At the RPBE ΔSCF on r2SCAN+rVV10 geometries level, a surface W atom (bonded to 10 W, and to C and Mo of the adsorbate; level with the adsorbate-free surface's top heavy atom; one of 2 alike) beside the adsorbed product of the step Mo(CO)6 → Mo(CO)5* + CO* on pristine W(110) (coverage 0.88 × 10¹⁴ cm⁻²) (remark: its lab check passed, but had no case like this; the product may have lower forms) shows a W 4f7/2 core-electron binding energy (CEBE) from EF on a scale anchored to one measured line of 31.33 eV and a binding energy offset of the tungsten 4f7/2 photoemission peak from the substrate's own peak of -0.06 eV.